DFT results

Ca3Al2Si2 in Immm, no. 71, (010) face, 8.9 Å thick film
functional: PBEsol
calculated electronic band gap: 0.00 eV

InAlO3 in R3c, no. 161, (11-20) face, 7.7 Å thick film
functional: HSE06
calculated electronic band gap: 3.41 eV

Ca2CrNbO6 in P21/c, (010) surface, 8.2 Å film
functional: r2SCAN+rVV10
remark: not the ground state
calculated electronic band gap: 1.19 eV

Cu2Sn3 in R-3c, no. 167, (0001) face, 7.9 Å thick film
functional: LDA
calculated electronic band gap: 0.00 eV

ZrCo2P2 in P-3m1, (11-20) surface, 7.3 Å film
functional: HSE06
calculated electronic band gap: 0.00 eV

ZrCuSn in Pnma, no. 62, (010) face, 6.5 Å thick film
functional: r2SCAN
calculated electronic band gap: 0.00 eV

Pt8Cu3AgGa4 in Immm
functional: r2SCAN
calculated electronic band gap: 0.00 eV

Pb4CdTe5, thin (100)-oriented layer, ~8 Å slab cut parallel to {322} of the cubic parent structure, with Se occupying the outermost Te sites
functional: PBEsol
calculated electronic band gap: 0.50 eV

VOs in Pm-3m, no. 221
functional: HSE06
calculated electronic band gap: 0.00 eV

ZrTiZnGa in I-4m2, no. 119, (100) face, 6.2 Å thick film
functional: r2SCAN+D3(BJ)-ATM
calculated electronic band gap: 0.00 eV

TlHfSe2Cl in P21/m, no. 11, (100) face, 8.2 Å thick film
functional: PBEsol
calculated electronic band gap: 1.38 eV

CaCrO3 in Pnma, (001) surface, 10.5 Å film
functional: vdW-DF-C09
remark: not the ground state
calculated electronic band gap: 0.00 eV

Zr4TaNbSi4 in P4/m, no. 83
functional: LDA
calculated electronic band gap: 0.00 eV

Nb5Al in Cmmm, no. 65, (010) face, 13.6 Å thick film
functional: BEEF-vdW
calculated electronic band gap: 0.00 eV

Ag2Cu7 in Immm, (001) surface, 12.5 Å film
functional: PBEsol
calculated electronic band gap: 0.00 eV

B4P3N in Imm2
functional: HSE06
calculated electronic band gap: 0.86 eV

InGa4Sb5 in Imm2, no. 44, (010) face, 10.9 Å thick film
functional: r2SCAN
calculated electronic band gap: 0.63 eV

Ta2VFe in Fm-3m, (110) surface, 4.3 Å film
functional: HSE06
calculated electronic band gap: 0.00 eV

SrPdSi in P213, no. 198, (001) face, 13.0 Å thick film
functional: vdW-DF
calculated electronic band gap: 0.00 eV

MnBSi in P21/m, no. 11
functional: PBEsol
calculated electronic band gap: 0.00 eV

B19 VPt in Pmma
functional: BEEF-vdW
calculated electronic band gap: 0.00 eV

Ti3Ni3GeSi2, thin (10-10)-oriented layer, slab thickness of about 10 Å, indexed in the ordered cell, Si atoms nearest the surface replaced with Pb
functional: r2SCAN
calculated electronic band gap: 0.00 eV

SnGe7Se8 in Cm, no. 8
functional: evGW0@PBEsol
calculated electronic band gap: 1.13 eV

Hf6CuTe2 in P-62m, (10-10) surface, 19.5 Å film
functional: vdW-DF3-opt1
calculated electronic band gap: 0.00 eV

BaMg2AgZn in I4mm, no. 107
functional: HSE06
calculated electronic band gap: 0.00 eV

CsCrVCl6 in P312, no. 149
functional: HSE06
calculated electronic band gap: 2.08 eV

MgInBr3 in Pnma, (010) surface, 3.9 Å film
functional: HSEsol
calculated electronic band gap: 4.32 eV

L12 VPd3
functional: HSEsol
calculated electronic band gap: 0.00 eV

Ti2MnSe6 in C2/m, no. 12
functional: r2SCAN
calculated electronic band gap: 0.00 eV

In5GaP6 in C2, no. 5, (100) face, 18.5 Å thick film
functional: MS0
calculated electronic band gap: 1.48 eV

Sc2VC2 in C2/c, no. 15, (010) face, 19.3 Å thick film
functional: HSE06
calculated electronic band gap: 0.00 eV

Ba8AuIn2 in C2/m, (001) surface, 22.7 Å film
functional: r2SCAN
calculated electronic band gap: 0.00 eV